Simulation summary

At the PBEsol level, K2AuCuSe2 in C2/m, no. 12 (on the lattice of Rb2AuCuSe2) shows a polycrystalline shear modulus in the Voigt-Reuss-Hill approximation of 6.04 GPa, an E_VRH of 15.35 GPa, a ν_VRH of 0.270, a speed of sound (longitudinal, polycrystalline) of 2.156 km/s and a transverse sound velocity vt of the polycrystalline aggregate of 1.210 km/s.
At the r2SCAN level, Ga2AlAs2Bi in P3m1 shows a polycrystalline shear modulus in the Voigt-Reuss-Hill approximation of 35.28 GPa, an E_VRH of 88.47 GPa, an elastic modulus C11 of 112.2 GPa, an elastic modulus C12 of 39.01 GPa, an elastic modulus C13 of 25.75 GPa and an elastic modulus C33 of 134.0 GPa.
At the SevenNet-0 (machine-learned potential) level, Ca2CrRh3 in R-3m, no. 166 shows a polycrystalline shear modulus in the Voigt-Reuss-Hill approximation of 21.96 GPa, an E_VRH of 61.75 GPa, an elastic modulus C11 of 150.3 GPa, an elastic modulus C12 of 89.25 GPa, an elastic modulus C13 of 88.67 GPa and an elastic modulus C33 of 148.5 GPa.
According to PET-MAD-S 1.6 (machine-learned potential), zinc-blende BeSe in F-43m has a polycrystalline shear modulus in the Voigt-Reuss-Hill approximation of 55.92 GPa, an E_VRH of 135.0 GPa, an elastic modulus C11 of 129.2 GPa, an elastic modulus C12 of 50.50 GPa, an elastic modulus C44 of 70.79 GPa and a ν_VRH of 0.207.
According to SevenNet-0 (machine-learned potential), Mg2Zr2Sc in I4/mmm, no. 139 (remark: doubtful: it relaxed to a cell whose proportions differ from the given one's by over 8%) has a polycrystalline shear modulus in the Voigt-Reuss-Hill approximation of 10.73 GPa, an E_VRH of 30.56 GPa, an elastic modulus C11 of 74.32 GPa, an elastic modulus C12 of 56.53 GPa, an elastic modulus C13 of 64.74 GPa and an elastic modulus C33 of 94.84 GPa.
At the MACE-MPA-0 (machine-learned potential) level, CuAl5 in P-3m1, no. 164 shows a polycrystalline shear modulus in the Voigt-Reuss-Hill approximation of 28.33 GPa, an E_VRH of 76.61 GPa, an elastic modulus C11 of 121.2 GPa, an elastic modulus C12 of 67.47 GPa, an elastic modulus C13 of 69.03 GPa and an elastic modulus C33 of 122.9 GPa.
At the PET-MAD-S 1.6 (machine-learned potential) level, Sn6SSe2Te3 in C2/m, no. 12 shows a polycrystalline shear modulus in the Voigt-Reuss-Hill approximation of 22.86 GPa, an E_VRH of 58.32 GPa, a ν_VRH of 0.276, a speed of sound (longitudinal, polycrystalline) of 3.493 km/s, a transverse sound velocity vt of the polycrystalline aggregate of 1.944 km/s and a ΘD (elastic) of 208.8 K.
According to SevenNet-l3i5 (machine-learned potential), PdTl2F5 in P4/mmm, no. 123 has a polycrystalline shear modulus in the Voigt-Reuss-Hill approximation of 9.58 GPa, an E_VRH of 25.01 GPa, an elastic modulus C11 of 29.82 GPa, an elastic modulus C12 of 6.96 GPa, an elastic modulus C13 of 14.18 GPa and an elastic modulus C33 of 92.42 GPa.
According to PET-OMat-S (machine-learned potential), Rb2K2MgP2 in R-3m, no. 166 (on the lattice of Rb2K2CdP2) has a polycrystalline shear modulus in the Voigt-Reuss-Hill approximation of 8.01 GPa, an E_VRH of 20.27 GPa, an elastic modulus C11 of 25.30 GPa, an elastic modulus C12 of 10.39 GPa, an elastic modulus C13 of 6.09 GPa and an elastic modulus C33 of 34.28 GPa.
At the rev-vdW-DF2 level, TiNAt in Pmmn (on the lattice of HfNAt) shows a polycrystalline shear modulus in the Voigt-Reuss-Hill approximation of 17.51 GPa, an E_VRH of 39.73 GPa and a ν_VRH of 0.135.
At the PET-MAD-S 1.6 (machine-learned potential) level, ordered Mg0.4Cd0.4Hg0.2Te in Cm, no. 8 shows a polycrystalline shear modulus in the Voigt-Reuss-Hill approximation of 11.61 GPa, an E_VRH of 31.55 GPa, a ν_VRH of 0.359, a speed of sound (longitudinal, polycrystalline) of 3.142 km/s, a transverse sound velocity vt of the polycrystalline aggregate of 1.476 km/s and a ΘD (elastic) of 151.7 K.
According to PET-MAD-S 1.6 (machine-learned potential), Ba2CaMgCd2Sb2As2 in Cm, no. 8 has a polycrystalline shear modulus in the Voigt-Reuss-Hill approximation of 20.95 GPa, an E_VRH of 53.61 GPa, a ν_VRH of 0.280, a speed of sound (longitudinal, polycrystalline) of 3.575 km/s, a transverse sound velocity vt of the polycrystalline aggregate of 1.978 km/s and a ΘD (elastic) of 211.9 K.
At the PBEsol level, NaLi2AcBi2 in P-3m1, no. 164 (on the lattice of NaLi2AcSb2) shows a polycrystalline shear modulus in the Voigt-Reuss-Hill approximation of 32.13 GPa, an E_VRH of 77.96 GPa, an elastic modulus C11 of 91.83 GPa, an elastic modulus C12 of 20.66 GPa and an elastic modulus C13 of 26.16 GPa.
At the MACE-MPA-0 (machine-learned potential) level, Pd2PTe3 in P-3m1, no. 164 shows a polycrystalline shear modulus in the Voigt-Reuss-Hill approximation of 13.34 GPa, an E_VRH of 35.14 GPa, an elastic modulus C11 of 76.64 GPa, an elastic modulus C12 of 48.87 GPa, an elastic modulus C13 of 16.25 GPa and an elastic modulus C33 of 28.14 GPa.
At the rigid-ion Morse (force field) level, CaZn2O3 in Immm, no. 71 shows a polycrystalline shear modulus in the Voigt-Reuss-Hill approximation of 60.74 GPa, an E_VRH of 159.2 GPa, a ν_VRH of 0.310, a speed of sound (longitudinal, polycrystalline) of 6.365 km/s, a transverse sound velocity vt of the polycrystalline aggregate of 3.339 km/s and a ΘD (elastic) of 498.2 K.
According to PET-OMat-S (machine-learned potential), Fe3AlSiGe in P4/nmm, no. 129 has a polycrystalline shear modulus in the Voigt-Reuss-Hill approximation of 99.04 GPa, an E_VRH of 254.3 GPa, a highest zone-center phonon frequency of the computed cell of 373.4 1/cm, an energy relative to the ordered P4/mmm structure of -1.618 meV/atom, a ν_VRH of 0.284 and a speed of sound (longitudinal, polycrystalline) of 6.751 km/s.
At the PBEsol level, double perovskite Ba2ZnMoO6 shows a polycrystalline shear modulus in the Voigt-Reuss-Hill approximation of 63.25 GPa, an E_VRH of 165.2 GPa, an elastic modulus C11 of 198.8 GPa, an elastic modulus C12 of 113.5 GPa and an elastic modulus C44 of 82.37 GPa.
At the PET-OMAD-S (machine-learned potential) level, ordered NaSbSe0.5S1.5 in C2/m, no. 12 shows a polycrystalline shear modulus in the Voigt-Reuss-Hill approximation of 23.46 GPa, an E_VRH of 58.04 GPa, a highest zone-center phonon frequency of the computed cell of 248.2 1/cm, an energy relative to the ordered Pm structure of -0.460 meV/atom, a ν_VRH of 0.237 and a speed of sound (longitudinal, polycrystalline) of 4.045 km/s.
At the PET-OMat-S (machine-learned potential) level, Ti2Mn3Al in Cmmm shows a polycrystalline shear modulus in the Voigt-Reuss-Hill approximation of 75.05 GPa, an E_VRH of 189.5 GPa, a ν_VRH of 0.262, a speed of sound (longitudinal, polycrystalline) of 6.238 km/s, a transverse sound velocity vt of the polycrystalline aggregate of 3.540 km/s and a ΘD (elastic) of 494.8 K.
At the PET-OMat-S (machine-learned potential) level, EuAgGa3 in I4mm, no. 107 (remark: not the ground state) shows a polycrystalline shear modulus in the Voigt-Reuss-Hill approximation of 19.75 GPa, an E_VRH of 52.75 GPa, an elastic modulus C11 of 76.77 GPa, an elastic modulus C12 of 28.53 GPa, an elastic modulus C13 of 50.82 GPa and an elastic modulus C33 of 75.50 GPa.
At the SevenNet-l3i5 (machine-learned potential) level, BaCoSn3 in I4mm shows a polycrystalline shear modulus in the Voigt-Reuss-Hill approximation of 16.78 GPa, an E_VRH of 45.95 GPa, an elastic modulus C11 of 81.02 GPa, an elastic modulus C12 of 40.27 GPa, an elastic modulus C13 of 49.80 GPa and an elastic modulus C33 of 88.38 GPa.
According to MACE-MPA-0 (machine-learned potential), Cs5AuO2Se in P4/mmm, no. 123 has a polycrystalline shear modulus in the Voigt-Reuss-Hill approximation of 8.23 GPa, an E_VRH of 21.26 GPa, an elastic modulus C11 of 31.76 GPa, an elastic modulus C12 of 9.22 GPa, an elastic modulus C13 of 8.09 GPa and an elastic modulus C33 of 39.93 GPa.
At the rev-vdW-DF2 level, BiS2 in C2/m, no. 12 shows a polycrystalline shear modulus in the Voigt-Reuss-Hill approximation of 9.41 GPa, an E_VRH of 24.84 GPa and a ν_VRH of 0.320.
At the PET-OMat-S (machine-learned potential) level, LiCr2IO6 in R3, no. 146 shows a polycrystalline shear modulus in the Voigt-Reuss-Hill approximation of 57.23 GPa, an E_VRH of 146.4 GPa, an elastic modulus C11 of 208.7 GPa, an elastic modulus C12 of 96.11 GPa, an elastic modulus C13 of 67.26 GPa and an elastic modulus C33 of 142.7 GPa.
According to PET-OMat-S (machine-learned potential), Ru4Pt2NiAl7 in C2/m, no. 12 has a polycrystalline shear modulus in the Voigt-Reuss-Hill approximation of 107.3 GPa, an E_VRH of 271.1 GPa, a ν_VRH of 0.263, a speed of sound (longitudinal, polycrystalline) of 6.035 km/s, a transverse sound velocity vt of the polycrystalline aggregate of 3.422 km/s and a ΘD (elastic) of 475.9 K.
At the SevenNet-0 (machine-learned potential) level, MgZrCoIn in F-43m, no. 216 shows a polycrystalline shear modulus in the Voigt-Reuss-Hill approximation of 15.84 GPa, an E_VRH of 45.42 GPa, an elastic modulus C11 of 122.3 GPa, an elastic modulus C12 of 110.2 GPa, an elastic modulus C44 of 29.46 GPa and a ν_VRH of 0.434.
At the PET-OMat-S (machine-learned potential) level, Co10CuRu in Cm shows a polycrystalline shear modulus in the Voigt-Reuss-Hill approximation of 86.03 GPa, an E_VRH of 220.1 GPa, a ν_VRH of 0.279, a speed of sound (longitudinal, polycrystalline) of 5.480 km/s, a transverse sound velocity vt of the polycrystalline aggregate of 3.033 km/s and a ΘD (elastic) of 450.2 K.
At the PET-OMat-S (machine-learned potential) level, Ta8V in I4/mmm, no. 139 shows a polycrystalline shear modulus in the Voigt-Reuss-Hill approximation of 35.21 GPa, an E_VRH of 99.35 GPa, an elastic modulus C11 of 232.6 GPa, an elastic modulus C12 of 163.2 GPa, an elastic modulus C13 of 162.0 GPa and an elastic modulus C33 of 234.0 GPa.
At the PET-OMat-S (machine-learned potential) level, Y2CoAgO6 in R-3, no. 148 shows a polycrystalline shear modulus in the Voigt-Reuss-Hill approximation of 24.69 GPa, an E_VRH of 68.46 GPa, an elastic modulus C11 of 189.9 GPa, an elastic modulus C12 of 129.2 GPa, an elastic modulus C13 of 45.41 GPa and an elastic modulus C33 of 133.3 GPa.
At the r2SCAN level, Li2HfF6 in P-31m shows a polycrystalline shear modulus in the Voigt-Reuss-Hill approximation of 42.54 GPa, an E_VRH of 105.2 GPa, an elastic modulus C11 of 110.7 GPa, an elastic modulus C12 of 32.88 GPa and an elastic modulus C13 of 47.16 GPa.
According to PET-OMat-S (machine-learned potential), Sc3CoGaAl2SnGe in Ima2, no. 46 has a polycrystalline shear modulus in the Voigt-Reuss-Hill approximation of 58.46 GPa, an E_VRH of 144.0 GPa, a ν_VRH of 0.232, a speed of sound (longitudinal, polycrystalline) of 5.694 km/s, a transverse sound velocity vt of the polycrystalline aggregate of 3.365 km/s and a ΘD (elastic) of 422.1 K.
At the PET-MAD-S 1.6 (machine-learned potential) level, Pb4HgTe5 in I4/mmm, no. 139 shows a polycrystalline shear modulus in the Voigt-Reuss-Hill approximation of 19.02 GPa, an E_VRH of 48.92 GPa, an elastic modulus C11 of 67.02 GPa, an elastic modulus C12 of 41.19 GPa, an elastic modulus C13 of 14.05 GPa and an elastic modulus C33 of 72.66 GPa.